Simulation summary

ωB97X-D3(BJ) gives gaseous SiH(NHtBu)2⁺ (singlet, cation of: bis(tert-butylamido)hydridosilicon) a distance from the silicon centre to a ligand hydrogen atom of 1.462 Å, a distance from the silicon centre to a ligand nitrogen atom of 1.646 Å, a smallest ∠(H–Si–N) of 114 °, a largest H–Si–N bond angle of 120 ° and a θ_N-Si-N of 126 °.
ωB97X-D3(BJ) predicts that gaseous SiH(OMe)3⁺ (doublet, cation of: trimethoxysilane) has a distance from the silicon centre to a ligand hydrogen atom of 1.466 Å, a shortest centre–ligand Si–O bond distance of 1.587 Å, a longest center-to-ligand Si–O distance of 1.771 Å, a smallest ∠(H–Si–O) of 106 °, a largest H–Si–O bond angle of 118 ° and a smallest O–Si–O bond angle of 95 °.
B3LYP-D4/C-PCM gives the second transition state in the aqueous cleavage of the Si-H bond of SiH(SiH3)2-H (a cluster model of silicon) by H2F3⁻ (3 further explicit waters, etchant at 1 mol/L, associative path; at this point: Si-H breaks and 2 H transfers) a distance between the central Si and the leaving H of 1.846 Å and an imaginary frequency magnitude of 702 cm-1.
B3LYP-D4/C-PCM gives the first transition state in the aqueous cleavage of the Si-H bond of Si(NH2)3-H (a cluster model of hydrogen-rich nitride or polysilazane) by OH⁻ (3 further explicit waters, etchant at 1 mol/L, associative path; at this point: Si-O forms and H transfer) a distance between the central Si and the leaving H of 1.480 Å, an imaginary frequency magnitude of 538 cm-1, a Si-O distance (forming bond) of 2.281 Å and an angle θ between the incipient bond and the bond to the leaving group (LG) of 78 °.
ωB97X-D3(BJ) predicts that the gas-phase protolysis SiH2Cl2 + HN(CH3)2 → SiHCl2N(CH3)2 + H2 has a Si–H interatomic distance for the bond that reacts in the first reactant of 1.47 Å, a Mayer bond order of the first reactant's reacting silicon–hydrogen bond of 0.94, an atomic charge of Si in the first reactant from Hirshfeld population analysis of 0.35 e, a length of the reacting H–N bond in the second reactant of 1.01 Å and a Mayer's bond order for the reacting hydrogen-nitrogen bond in the second-listed reactant of 0.98.
PBE0-D3(BJ) gives gaseous SiH2(C2H4) a R(Si-H), central atom-ligand of 1.477 Å, a R(Si-C), central atom-ligand of 1.847 Å, a q_IAO of the central Si of 0.69 e and a Bader charge of the central Si atom of 2.58 e.
ωB97X-D3(BJ) predicts that gaseous SiH2(NSi2H6) (name: (disilylamido)dihydridosilicon) has a distance from the silicon centre to a ligand hydrogen atom of 1.493 Å, a distance from the silicon centre to a ligand nitrogen atom of 1.735 Å, a H-Si-H angle (at the central atom) of 110 degrees, a smallest H-Si-N angle (at the central atom) of 107 degrees and a largest H-Si-N angle (at the central atom) of 110 degrees.
ωB97X-D3(BJ) predicts that the reactant complex of the gas-phase oxidative addition RhCp(CO) + SiH2Cl2 → RhH(SiHCl2)Cp(CO) (singlet) has a length of the Si–H bond that is cleaved in the reaction of 1.47 Å, a Mayer bond index of the Si-H bond that the reaction cleaves of 0.92, a r(Rh–Si) for the bond made in the reaction of 2.64 Å, a Mayer bond order for the rhodium–silicon bond established in the course of the reaction of 0.40, a r(Rh–H) for the bond made in the reaction of 2.96 Å and a Mayer bond order for the rhodium–hydrogen bond established in the course of the reaction of 0.03.
B3LYP-D4/C-PCM gives the intermediate in the aqueous cleavage of the Si-H bond of Si(SiH3)(SnH3)(OH)-H (a cluster model of SiGeSn) by HF (3 further explicit waters, etchant at 1 mol/L, associative path; at this point: adduct) a distance between the central Si and the leaving H of 1.481 Å, an interatomic distance between Si and F in the new bond of 1.756 Å and a ∠(new bond, bond to LG) of 94 °.
ωB97X-D3(BJ) gives the TS of the silylation SiH3N(CH3)2(g) + Si2H6(g) → CH3N(CH3)SiH2SiH3(g) + SiH4(g) (on the S = 0 spin surface) a breaking silicon–hydrogen bond distance of 1.65 Å, a Si-H Mayer bond order (breaking bond) of 0.48, a silicon–silicon separation in the breaking bond of 2.52 Å, a Mayer bond order for the silicon–silicon bond being cleaved of 0.57, a r_Si–Si (bond being formed) of 2.59 Å and a Mayer bond order for the newly forming silicon–silicon bond of 0.45.
ωB97X-D3(BJ) gives the TS of the silylation SiHCl3(g) + Si2H6(g) → SiH3SiCl3(g) + SiH4(g) (on the S = 0 spin surface) a breaking silicon–hydrogen bond distance of 1.59 Å, a Si-H Mayer bond order (breaking bond) of 0.51, a silicon–silicon separation in the breaking bond of 2.60 Å, a Mayer bond order for the silicon–silicon bond being cleaved of 0.46, a r_Si–Si (bond being formed) of 2.58 Å and a Mayer bond order for the newly forming silicon–silicon bond of 0.51.
ωB97X-D3(BJ) predicts that the transition state of the gas-phase ligand exchange NbH3Cp2 + SiH3N(CH3)2 → NbH2(N(CH3)2)Cp2 + SiH4 (on the S = 0 spin surface) has a Si-H distance (forming bond) of 1.53 Å and a Mayer bond index for the forming Si-H bond of 0.71.